When Eu2Os5GaSi8 (I4/mmm) is calculated with PBE+U, the volume is 15.6 Å³ per atom.